DFT results

monoclinic C2I4O2Pt2 [C2/c, #15], at a pressure of 4 GPa; HSE06+D3(BJ); electron effective mass m*: 0.81 m₀
orthorhombic Zn2MnPN4 [Amm2, #38]; HISS; electron effective mass m*: 0.53 m₀
orthorhombic CaGa2Se2Te2 [Cccm, #66], under biaxial strain of +3.6% in the (001) plane; HSE06; electron effective mass m*: 0.36 m₀
LiLu2NbO6 [P21/c], -1.6% biaxial strain in the (010) plane; r²SCAN; electron effective mass m*: 1.24 m₀
rhombohedral MgAlInGeO6 [R3, #146]; PBEsol; electron effective mass m*: 0.29 m₀
orthorhombic CClN [Pmmn, #59], at a pressure of 3 GPa; r²SCAN; electron effective mass m*: 0.79 m₀
orthorhombic LiMgFeO3 [Imm2, #44]; r2SCAN-L (remark: doubtful); electron effective mass m*: 3.23 m₀
Al3Sc2In2N7 [I4/mmm], -1.5% biaxial strain in the (001) plane; r²SCAN; electron effective mass m*: 0.32 m₀
triclinic C16H4Cl4N4 [P-1, #2], at a pressure of 2 GPa; r2SCAN+D3(BJ)-ATM; electron effective mass m*: 1.63 m₀
orthorhombic K4Au2PBi [Amm2, #38]; r²SCAN; electron effective mass m*: 0.38 m₀
ilmenite-type LiNbO3 [R-3], +2.25% uniaxial strain along [1-100], other dimensions held; vdW-DF-cx (remark: doubtful); electron effective mass m*: 2.24 m₀
SnSiO4 [F-43m]; TASK; electron effective mass m*: 0.57 m₀